{"formula": "MgCd2Te3", "sg": "I-4m2", "xc": "DFT-PBE", "remark": "doubtful", "static dielectric constant κ": 10.7}
{"formula": "B3 ZnO", "xc": "DFT-PBEsol", "remark": "doubtful", "static dielectric constant κ": 11.5, "experiment": "ZnO (P63mc): static permittivity = 8.84 (compressional-mode transducer orientation)"}
{"formula": "InAlS3", "sg": "Cm", "case": "-3% uniaxial strain along [010], other dimensions held", "xc": "PBE+D3(BJ)", "static dielectric constant κ": 22.5}
{"formula": "ScTaO4", "sg": "Pc", "xc": "DFT-PBEsol", "static dielectric constant κ": 22.2}
{"formula": "SnCO4", "sg": "I-4", "case": "-1.2% biaxial strain in the (001) plane", "xc": "DFT-PBE", "static dielectric constant κ": 7.6}
{"formula": "Rb2CdSe2O6", "sg": "R-3m", "xc": "DFT (LDA)", "static dielectric constant κ": 8.1}
{"formula": "HfZrO4", "sg": "Pc", "case": "+1% biaxial strain in the (010) plane, other dimensions held", "xc": "DFT-PBEsol", "static dielectric constant κ": 20.2, "experiment": "Hf0.5Zr0.5O2 (alloy, mixed orthorhombic/tetragonal): static permittivity = 61 (298 K, 10 nm ALD film, oxygen-deficient (0.1 s ozone dose), 1 kHz, zero bias, small-signal capacitance)"}
{"formula": "ScGaAl2N4", "sg": "Pm", "case": "+1.6% biaxial strain in the (001) plane", "xc": "DFT-PBE", "static dielectric constant κ": 11.0}
{"formula": "GaSc3O6", "sg": "R-3", "case": "at 3 GPa", "xc": "DFT-PBE", "static dielectric constant κ": 17.7}
{"formula": "hexagonal La2O3", "sg": "P-3m1", "case": "+2% uniaxial strain along [0001], other dimensions held", "xc": "DFT-PBE", "static dielectric constant κ": 34.9, "experiment": "unstrained La2O3 (hexagonal, P-3m1): static permittivity = 30"}
{"formula": "Na4HgP2", "sg": "R-3m", "xc": "DFT-PBEsol", "remark": "doubtful", "static dielectric constant κ": 9.9}
{"formula": "ScNbN2O", "sg": "Cmmm", "xc": "DFT-PBE", "static dielectric constant κ": 34.2}
{"formula": "TaNbV2O10", "sg": "Pm", "case": "-2.4% biaxial strain in the (100) plane", "xc": "DFT-PBEsol", "static dielectric constant κ": 20.8}
{"formula": "alpha-quartz SiO2", "sg": "P3221", "case": "at 1.5 GPa", "xc": "DFT-PBEsol", "static dielectric constant κ": 4.7, "experiment": "SiO2 (quartz, P3121) at ambient pressure: static permittivity = 4.5 (at 1.8 GHz)"}
{"formula": "SrCeO3", "sg": "P3m1", "case": "-4.5% biaxial strain in the (0001) plane, other dimensions held", "xc": "DFT-PBE", "static dielectric constant κ": 18.9}
{"formula": "3R-WS2", "case": "-1.5% biaxial strain in the (0001) plane", "xc": "r²SCAN+D3(BJ)", "static dielectric constant κ": 10.6}
{"formula": "2H delafossite CuInO2", "xc": "DFT-PBEsol", "remark": "doubtful", "static dielectric constant κ": 8.7}
{"formula": "SnGeO4", "sg": "I4_1/a", "xc": "DFT-PBEsol", "remark": "doubtful", "static dielectric constant κ": 20.8}
{"formula": "cubic RbMgF3", "xc": "DFT-PBE", "static dielectric constant κ": 6.5}
{"formula": "HInO2", "sg": "Pmn2_1", "case": "-3.6% biaxial strain in the (001) plane, other dimensions held", "xc": "DFT-PBE", "static dielectric constant κ": 12.5}
{"formula": "3C-SiC", "sg": "F-43m", "case": "-1% biaxial strain in the (111) plane", "xc": "DFT-PBE", "static dielectric constant κ": 10.3, "experiment": "unstrained SiC (3C, F-43m): static permittivity = 9.7 (300 K)"}
{"formula": "GaScN2", "sg": "P3m1", "case": "on the lattice of GaAlN2", "xc": "DFT-PBEsol", "static dielectric constant κ": 10.8}
{"formula": "MgY2S4", "sg": "P-6m2", "case": "on the lattice of MgY2Se4", "xc": "DFT-PBE", "static dielectric constant κ": 19.5}
{"formula": "MgZnO2", "sg": "R-3m", "case": "-3% uniaxial strain along [0001]", "xc": "DFT-PBEsol", "static dielectric constant κ": 15.1}